Simulation summary

the aqueous cleavage of the In-N bond of In(OH)2(H2O)-NHIn(OH)2(H2O) (a cluster model of InN) by HF2⁻, 3 further explicit waters, etchant at 1 mol/L, a path on which the metal first binds the new group
functional: PBE0-D3(BJ)/SMD//B3LYP-D4
remark: this method missed its lab check; the metal has fewer neighbors than in many solids, so may react far more easily than its film; the metal may hold too few waters; ωB97M-V's barriers on metals are below measured ones; forms with a further bridge, which can be much lower, were left out
Gibbs free energy of activation ΔG‡ at 25 °C for the greatest climb from the reactants or any previously reached minimum: 62.8 kJ mol⁻¹
common logarithm of the transition-state theory (TST) rate per bond per second in 1 molar etchant at 25 °C: 1.8

the aqueous cleavage of the Si-Ge bond of Si(OH)-Ge at a corner of a ten-atom cage cut from silicon and capped with H, as on a (111) face, with Si elsewhere (a cluster model of SiGe) by HF2⁻, 3 further explicit waters, etchant at 1 mol/L, associative path
functional: PBE0-D3(BJ)/SMD//B3LYP-D4
remark: this method missed its lab check; rough, as its top isn't a saddle; ωB97M-V's barriers for Ge and SiGe are far above those from measured etch rates
Gibbs free energy of activation ΔG‡ at 25 °C for the greatest climb from the reactants or any previously reached minimum: 64.8 kJ mol⁻¹
common logarithm of the transition-state theory (TST) rate per bond per second in 1 molar etchant at 25 °C: 1.4

Al–N bond cleavage in AlCl2(H2O)-NH2 (a cluster model of AlN) by OH⁻ in aqueous solution, 3 additional explicit water molecules, 1 M etchant, hydrolysis
functional: r2SCAN-D4/SMD//B3LYP-D4
remark: this method missed its lab check; the metal has fewer neighbors than in many solids, so may react far more easily than its film; the metal may hold too few waters; ωB97M-V's barriers on metals are below measured ones
Gibbs free energy of activation ΔG‡ at 25 °C for the greatest climb from the reactants or any previously reached minimum: 30.6 kJ mol⁻¹
common logarithm of the transition-state theory (TST) rate per bond per second in 1 molar etchant at 25 °C: 7.4

Si-C bond scission in Si(OH)2F-CH3 (low-k SiCOH cluster model) by aqueous F⁻ in the presence of NH4⁺, reactants plus 3 explicit H2O, preformed etchant complex conc. 1 M, associative mechanism
functional: ωB97M-V/C-PCM//B3LYP-D4
remark: this method missed its lab check
Gibbs free energy of activation ΔG‡ at 25 °C for the greatest climb from the reactants or any previously reached minimum: 165.4 kJ mol⁻¹
log10 k (Eyring, per bond, k in s⁻¹, 25 °C, 1 M preassociated etchant): -16.2

aqueous hydrolysis of the Si-O bond of the silicon cluster model Si(SiH3)3-OH, 3 further explicit waters, in pure water, a second alternative to the lowest path found, associative path
functional: r2SCAN-D4/SMD//B3LYP-D4
remark: this method missed its lab check
Gibbs free energy of activation ΔG‡ at 25 °C for the greatest climb from the reactants or any previously reached minimum: 93.2 kJ mol⁻¹

aqueous cleavage of the Si-N bond of SiCl(OH)2-NHSiH3 (a cluster model of nitride with leftover Cl) by HF with H3PO4, reactants plus 3 explicit H2O, preformed etchant complex conc. 1 M, associative mechanism
functional: LC-ωPBE-D3(BJ)/SMD//B3LYP-D4
remark: this method missed its lab check; ωB97M-V's Si-N barriers are far below those from measured etch rates
Gibbs free energy of activation ΔG‡ at 25 °C for the greatest climb from the reactants or any previously reached minimum: 46.3 kJ mol⁻¹
log10 k (Eyring, per bond, k in s⁻¹, 25 °C, 1 M preassociated etchant): 4.7

the aqueous cleavage of the Ga-N bond of GaF2(H2O)-NHGa(OH)2(H2O) (a cluster model of GaN) by H2O2 (keeping its O-O bond), 3 further explicit waters, etchant at 1 mol/L, an alternative to the lowest path found, a path on which the metal first binds the new group
functional: r2SCAN-D4/SMD//B3LYP-D4
remark: this method missed its lab check; the metal has fewer neighbors than in many solids, so may react far more easily than its film; the metal may hold too few waters; ωB97M-V's barriers on metals are below measured ones; forms with a further bridge, which can be much lower, were left out
Gibbs free energy of activation ΔG‡ at 25 °C for the greatest climb from the reactants or any previously reached minimum: 67.1 kJ mol⁻¹

cleavage of the Si-H bond of SiH2(CH3)-H (a cluster model of hydrogen-rich SiC or SiCO) by HF2⁻ in aqueous solution, 3 added explicit waters, c(etchant) = 1 mol/L, direct no-adduct path instead of the lowest path located
functional: r2SCAN-D4/SMD//B3LYP-D4
remark: this method missed its lab check
Gibbs free energy of activation ΔG‡ at 25 °C for the greatest climb from the reactants or any previously reached minimum: 79.9 kJ mol⁻¹

B-O bond cleavage of B(OH)F-OSi(OH)3 (borosilicate glass cluster) by two HF in aqueous solution, reactants plus 3 explicit H2O, preformed etchant complex conc. 1 M, associative mechanism
functional: ωB97M-V/SMD//B3LYP-D4
remark: this method missed its lab check; rough, as its top isn't a saddle; a lower path may exist
Gibbs free energy of activation ΔG‡ at 25 °C for the greatest climb from the reactants or any previously reached minimum: 41.0 kJ mol⁻¹
log10 k (Eyring, per bond, k in s⁻¹, 25 °C, 1 M preassociated etchant): 5.6

Si–N scission of a water-solvated silicon nitride cluster (Si(NHSiH3)(OH)2-NHSiH3) by HF in combination with the H3O⁺ cation, reactants plus 3 explicit H2O, preformed etchant complex conc. 1 M, associative mechanism
functional: ωB97M-V/SMD//B3LYP-D4
remark: this method missed its lab check; rough, as its top isn't a saddle; ωB97M-V's Si-N barriers are far below those from measured etch rates
Gibbs free energy of activation ΔG‡ at 25 °C for the greatest climb from the reactants or any previously reached minimum: 32.5 kJ mol⁻¹
log10 k (Eyring, per bond, k in s⁻¹, 25 °C, 1 M preassociated etchant): 7.1

aqueous cleavage of the Ge-S bond of Ge(OH)3-SGeH3 (a cluster model of sulfur-passivated germanium) by HF, associative pathway, 3 additional explicit waters, etchant concentration 1 mol/L
functional: PBE0-D3(BJ)/SMD//B3LYP-D4
remark: this method missed its lab check
Gibbs free energy of activation ΔG‡ at 25 °C for the greatest climb from the reactants or any previously reached minimum: 67.3 kJ mol⁻¹
common logarithm of the transition-state theory (TST) rate per bond per second in 1 molar etchant at 25 °C: 1.0

aqueous cleavage of the Si-O bond of Si(CH3)2-O in the ring Si(CH3)2O(SiH2O)3 (a cluster model of a low-k organosilicate) by HF with H3O⁺, 3 extra explicit H2O, [preassociated etchant] = 1 M, direct route, no adduct
functional: r2SCAN-D4/SMD//B3LYP-D4
remark: this method missed its lab check
Gibbs free energy of activation ΔG‡ at 25 °C for the greatest climb from the reactants or any previously reached minimum: 88.3 kJ mol⁻¹
log10 k (Eyring, per bond, k in s⁻¹, 25 °C, 1 M preassociated etchant): -2.7

oxidation by H2O2(aq) combined with F⁻ of the germanium-silicon bond in the GeH(SiH3)2-SiH3 cluster used to model SiGe, 3 additional explicit waters, 1 M preassociated etchant, alternative (not the lowest) path, multistep oxidation
functional: PBE0-D3(BJ)/SMD//B3LYP-D4
remark: this method missed its lab check; rough, as a constrained structure stands in for a saddle; ωB97M-V's barriers for Ge and SiGe are far above those from measured etch rates
Gibbs free energy of activation ΔG‡ at 25 °C for the greatest climb from the reactants or any previously reached minimum: 89.8 kJ mol⁻¹

NH3-promoted aqueous hydrolysis of the Si-Si bond of SiH2F-SiH3 (Si cluster model), associative pathway, 3 additional explicit waters, etchant concentration 1 mol/L
functional: PBE0-D3(BJ)/SMD//B3LYP-D4
remark: this method missed its lab check
Gibbs free energy of activation ΔG‡ at 25 °C for the greatest climb from the reactants or any previously reached minimum: 40.4 kJ mol⁻¹
common logarithm of the transition-state theory (TST) rate per bond per second in 1 molar etchant at 25 °C: 5.7

HF-induced splitting of WO2(OH)-OWO2OH (WO3 model cluster) at its W–O bond under aqueous conditions, 6 additional explicit waters, etchant concentration 1 mol/L, via initial coordination of the entering group to the metal
functional: ωB97M-V/C-PCM//B3LYP-D4
remark: this method missed its lab check; the metal has fewer neighbors than in many solids, so may react far more easily than its film; the metal may hold too few waters; ωB97M-V's barriers on metals are below measured ones; forms with a further bridge, which can be much lower, were left out
Gibbs free energy of activation ΔG‡ at 25 °C for the greatest climb from the reactants or any previously reached minimum: 72.4 kJ mol⁻¹
common logarithm of the transition-state theory (TST) rate per bond per second in 1 molar etchant at 25 °C: 0.1

the aqueous cleavage of the Si-O bond of Si(NH2)3-OSiH3 (a cluster model of silicon oxynitride) by HF with HCl, 3 further explicit waters, etchant at 1 mol/L, its parts already together, an alternative to the lowest path found, associative path
functional: ωB97M-V/C-PCM//B3LYP-D4
remark: this method missed its lab check
Gibbs free energy of activation ΔG‡ at 25 °C for the greatest climb from the reactants or any previously reached minimum: 95.4 kJ mol⁻¹

oxidation by H2O2(aq) combined with F⁻ of the germanium-silicon bond in the Ge(SiH3)3-SiH3 cluster used to model SiGe, extra explicit H2O: 3, etchant: 1 M and preassociated, oxidation: multistep
functional: ωB97M-V/SMD//B3LYP-D4
remark: this method missed its lab check; ωB97M-V's barriers for Ge and SiGe are far above those from measured etch rates
Gibbs free energy of activation ΔG‡ at 25 °C for the greatest climb from the reactants or any previously reached minimum: 83.7 kJ mol⁻¹
log10 k (Eyring, per bond, k in s⁻¹, 25 °C, 1 M preassociated etchant): -1.9

aluminum silicate model compound Si(OH)3-OAl(OH)2(H2O) undergoing Si–O cleavage by HF combined with H3O⁺ in aqueous medium, reactants plus 3 explicit H2O, preformed etchant complex conc. 1 M, associative mechanism
functional: ωB97M-V/C-PCM//B3LYP-D4
remark: this method missed its lab check; the metal has fewer neighbors than in many solids, so may react far more easily than its film; the metal may hold too few waters; forms with a further bridge, which can be much lower, were left out
Gibbs free energy of activation ΔG‡ at 25 °C for the greatest climb from the reactants or any previously reached minimum: 57.0 kJ mol⁻¹
log10 k (Eyring, per bond, k in s⁻¹, 25 °C, 1 M preassociated etchant): 2.8

BF2-OSi(OH)3 + H2F3⁻ reaction in water (B–O cleavage, borosilicate glass cluster model), associative pathway, 3 additional explicit waters, etchant concentration 1 mol/L
functional: ωB97M-V/C-PCM//B3LYP-D4
remark: this method missed its lab check
Gibbs free energy barrier at 25 °C (largest rise from the reactants or any preceding minimum, including off-path minima): 81.1 kJ mol⁻¹
common logarithm of the transition-state theory (TST) rate per bond per second in 1 molar etchant at 25 °C: -1.4

reaction in water of the OH⁻ anion with the silicon nitride model compound Si(NH2)3-NH2 to break the Si–N bond, associative pathway, 4 additional explicit waters, etchant concentration 1 mol/L
functional: ωB97M-V/SMD//B3LYP-D4
remark: this method missed its lab check; ωB97M-V's Si-N barriers are far below those from measured etch rates
Gibbs free energy of activation ΔG‡ at 25 °C for the greatest climb from the reactants or any previously reached minimum: 60.9 kJ mol⁻¹
common logarithm of the transition-state theory (TST) rate per bond per second in 1 molar etchant at 25 °C: 2.1
decimal logarithm of the second-order Eyring rate coefficient per bond in dm³ mol⁻¹ s⁻¹ at 25 °C and infinite dilution: 2.1

HF2⁻-induced Si–Si cleavage of SiH2(SiH3)-SiH3 in water (cluster model for Si), 6 added explicit waters, c(etchant) = 1 mol/L, direct no-adduct path instead of the lowest path located
functional: r2SCAN-D4/SMD//B3LYP-D4
remark: this method missed its lab check; rough, as a constrained structure stands in for a saddle
Gibbs free energy of activation ΔG‡ at 25 °C for the greatest climb from the reactants or any previously reached minimum: 119.6 kJ mol⁻¹

the aqueous cleavage of the Ge-H bond of GeH(SiH3)2-H (a cluster model of SiGe) by water (helped by NH3), 3 further explicit waters, etchant at 1 mol/L, direct path with no adduct
functional: ωB97M-V/C-PCM//B3LYP-D4
remark: this method missed its lab check; ωB97M-V's barriers for Ge and SiGe are far above those from measured etch rates
Gibbs free energy of activation ΔG‡ at 25 °C for the greatest climb from the reactants or any previously reached minimum: 150.6 kJ mol⁻¹
common logarithm of the transition-state theory (TST) rate per bond per second in 1 molar etchant at 25 °C: -13.6

Y–O bond cleavage in the yttrium silicate cluster model Y(OH)2(H2O)–OSi(OH)3 by aqueous H2O2 with the reagent's O–O bond left intact, 3 additional explicit waters, etchant concentration 1 mol/L, via initial coordination of the entering group to the metal
functional: r2SCAN-D4/SMD//B3LYP-D4
remark: this method missed its lab check; the metal has fewer neighbors than in many solids, so may react far more easily than its film; the metal may hold too few waters; ωB97M-V's barriers on metals are below measured ones; forms with a further bridge, which can be much lower, were left out
Gibbs free energy of activation ΔG‡ at 25 °C for the greatest climb from the reactants or any previously reached minimum: 30.6 kJ mol⁻¹
common logarithm of the transition-state theory (TST) rate per bond per second in 1 molar etchant at 25 °C: 7.4

aqueous cleavage of the Ge-Ge bond of GeH-Ge at a corner of a ten-atom cage cut from germanium and capped with H, as on a (111) face (a cluster model of germanium) by F⁻, direct reaction in 1 M etchant without forming an adduct, 3 extra explicit solvent waters
functional: LC-ωPBE-D3(BJ)/SMD//B3LYP-D4
remark: this method missed its lab check; ωB97M-V's barriers for Ge and SiGe are far above those from measured etch rates
Gibbs free energy of activation ΔG‡ at 25 °C for the greatest climb from the reactants or any previously reached minimum: 177.6 kJ mol⁻¹
common logarithm of the transition-state theory (TST) rate per bond per second in 1 molar etchant at 25 °C: -18.3

Ti–O bond-breaking reaction between OH⁻ and Ti(OH)3-OSi(OH)3 (titanium silicate in the cluster approximation) under aqueous conditions, 3 additional explicit water molecules, 1 M etchant, hydrolysis
functional: ωB97M-V/C-PCM//B3LYP-D4
remark: this method missed its lab check; the vibrations don't confirm a saddle; the metal has fewer neighbors than in many solids, so may react far more easily than its film; the metal may hold too few waters; ωB97M-V's barriers on metals are below measured ones; forms with a further bridge, which can be much lower, were left out
Gibbs free energy of activation ΔG‡ at 25 °C for the greatest climb from the reactants or any previously reached minimum: 32.1 kJ mol⁻¹
common logarithm of the transition-state theory (TST) rate per bond per second in 1 molar etchant at 25 °C: 7.2

Ge–Si bond cleavage in GeH2F-SiH3 (a cluster model of SiGe) by HF2⁻ in aqueous solution, associative pathway, 3 additional explicit waters, etchant concentration 1 mol/L
functional: DLPNO-CCSD(T)/CBS//B3LYP-D4 plus ωB97M-V/SMD solvation
remark: this method missed its lab check; rough, as its top isn't a saddle; ωB97M-V's barriers for Ge and SiGe are far above those from measured etch rates
Gibbs free energy of activation ΔG‡ at 25 °C for the greatest climb from the reactants or any previously reached minimum: 162.9 kJ mol⁻¹
common logarithm of the transition-state theory (TST) rate per bond per second in 1 molar etchant at 25 °C: -15.7

aqueous scission of the silicon–oxygen bond in Si(OSiH3)(OH)2-OH (a molecular model for SiO2) by H3PO4 in the presence of H3O⁺, associative (A) path, second alternative to the lowest found, 3 added explicit waters, 1 M preassembled etchant
functional: PBE0-D3(BJ)/SMD//B3LYP-D4
remark: this method missed its lab check
Gibbs free energy of activation ΔG‡ at 25 °C for the greatest climb from the reactants or any previously reached minimum: 67.7 kJ mol⁻¹

wet-etch step in which aqueous HF breaks the In-O bond of In(OH)2(H2O)-OZn(OH)(H2O)2 (cluster model of an IGZO- or ITO-type oxide of In, Ga, Zn or Sn), with 3 more explicit water molecules and 1 mol dm⁻³ etchant, entering group attaches to the metal first, not the most favourable route found
functional: LC-ωPBE-D3(BJ)/SMD//B3LYP-D4
remark: this method missed its lab check; the metal has fewer neighbors than in many solids, so may react far more easily than its film; the metal may hold too few waters; ωB97M-V's barriers on metals are below measured ones; forms with a further bridge, which can be much lower, were left out
Gibbs free energy of activation ΔG‡ at 25 °C for the greatest climb from the reactants or any previously reached minimum: 36.7 kJ mol⁻¹

H3PO4-induced splitting of Cd(OH)(H2O)2-SeH (CdSe model cluster) at its Cd–Se bond under aqueous conditions, with 3 more explicit water molecules and 1 mol dm⁻³ etchant, entering group attaches to the metal first, not the most favourable route found
functional: LC-ωPBE-D3(BJ)/SMD//B3LYP-D4
remark: this method missed its lab check; the metal has fewer neighbors than in many solids, so may react far more easily than its film; the metal may hold too few waters; ωB97M-V's barriers on metals are below measured ones
Gibbs free energy of activation ΔG‡ at 25 °C for the greatest climb from the reactants or any previously reached minimum: 50.2 kJ mol⁻¹

reaction in water of the HF2⁻ anion with the silicon nitride model compound Si(NH2)2(OH)-NHSiH3 to break the Si–N bond, 1 extra explicit water, etchant concentration 1 mol dm⁻³, secondary associative pathway (the lowest path found is another)
functional: PBE0-D3(BJ)/SMD//B3LYP-D4
remark: this method missed its lab check; with so few waters the barrier may be far off; ωB97M-V's Si-N barriers are far below those from measured etch rates
Gibbs free energy of activation ΔG‡ at 25 °C for the greatest climb from the reactants or any previously reached minimum: 67.0 kJ mol⁻¹

reaction of water with Ge(OH)F2-OSiH3 (SiGe oxide cluster model) that breaks the Ge–O bond in aqueous solution, 3 further explicit waters, in pure water, a second alternative to the lowest path found, associative path
functional: ωB97M-V/SMD//B3LYP-D4
remark: this method missed its lab check; rough, as a constrained structure stands in for a saddle
Gibbs free energy of activation ΔG‡ at 25 °C for the greatest climb from the reactants or any previously reached minimum: 31.6 kJ mol⁻¹

H3PO4-induced splitting of InCl2(H2O)-AsH2 (InAs model cluster) at its In–As bond under aqueous conditions, 3 additional explicit waters, etchant concentration 1 mol/L, via initial coordination of the entering group to the metal
functional: PBE0-D3(BJ)/SMD//B3LYP-D4
remark: this method missed its lab check; the metal has fewer neighbors than in many solids, so may react far more easily than its film; the metal may hold too few waters; ωB97M-V's barriers on metals are below measured ones
Gibbs free energy of activation ΔG‡ at 25 °C for the greatest climb from the reactants or any previously reached minimum: 77.5 kJ mol⁻¹
common logarithm of the transition-state theory (TST) rate per bond per second in 1 molar etchant at 25 °C: -0.8